Calculated properties

Compound & Symmetry & System & Functional & Remark & Result \\
\hline
barium silver gold oxide Ba4AgAuO6 & Cmcm, orthorhombic & at 20 GPa & DFT (PBEsol) & - & hole conductivity effective mass (directional harmonic mean) 0.545 m_e \\
SnGe3Pb6 & R3m, rhombohedral & - & r2SCAN meta-GGA & - & density of states within about 0.2 eV of the Fermi energy 0.211 states/eV per atom \\
InGa6As3Sb4 & R3m, rhombohedral & -3% biaxial strain in the (0001) plane & r2SCAN meta-GGA & - & cell volume per atom 25.9 Å3/atom \\
intermetallic FeCoPd6 & P4/mmm, tetragonal & -0.75% biaxial strain in the (001) plane & rVV10 & - & strain energy 0.989 meV per atom; mean in-plane stress (negative in compression) -1.284 GPa \\
cadmium strontium oxide CdSr2O3 & C2/c, monoclinic & - & PBEsol+D3(BJ) & doubtful: it includes the strain energy of another functional's geometry & formation enthalpy -2.45 eV per atom \\
intermetallic CaAu2Sn7 & I4/mmm, tetragonal & +2.25% uniaxial strain along [001] & r2SCAN meta-GGA & - & density of states within about 0.2 eV of the Fermi energy 0.390 states/eV per atom; applied uniaxial stress (σ > 0 for tension) 1.042 GPa \\
lithium iron oxide LiFeO2 & I41/amd, tetragonal & - & r2SCAN meta-GGA & - & magnetic moment 1.22 μB per atom \\
lead tin magnesium telluride PbSn2Mg2Te5 & I4mm, tetragonal & +1% uniaxial strain along [110] & r2SCAN meta-GGA & - & strain energy 0.951 meV per atom; applied uniaxial stress (σ > 0 for tension) 0.985 GPa \\
AlAsSSe3 & P1, triclinic & -0.8% uniaxial strain along [010] & PET-MAD-S 1.6 (machine-learned potential) & - & strain energy 0.116 meV per atom; applied uniaxial stress (σ > 0 for tension) -0.170 GPa \\
YbPt5 & P6/mmm & - & r2SCAN meta-GGA & - & density of states within about 0.2 eV of the Fermi energy 0.554 states/eV per atom \\
TaMo2BC & Pmc21, orthorhombic & - & MN15-L & - & calculated band-gap energy 0.00 eV \\
C11H17NO3 & P1 & - & GW (G0W0 from r2SCAN) & - & calculated smallest direct gap 7.758 eV \\